Calculated properties

Within LAK, GeSi2 (Pmna, no. 53) is found to have a calculated energy gap of 0.8 eV.
Within HSE, the (100) surface of TaNbNi (Fddd) (7.5 Å film) is found to have a calculated energy gap of 0.0 eV.